First-principles data

We ran r²SCAN on PtAuZn4 (C2/m) and found that its volume-specific absorption cross-section σ_abs/V of a small sphere in H₂O (400–700 nm) is 18 μm²/μm³ and its volume-specific absorption cross-section σ_abs/V of a small sphere in H₂O (700–1350 nm) is 3.0 μm²/μm³.
When Ca2ZrRh4As3 (P-4m2) is calculated with r²SCAN, the volume-specific absorption cross-section σ_abs/V of a small sphere in H₂O (400–700 nm) is 14 μm²/μm³ and the volume-specific absorption cross-section σ_abs/V of a small sphere in H₂O (700–1350 nm) is 6.7 μm²/μm³.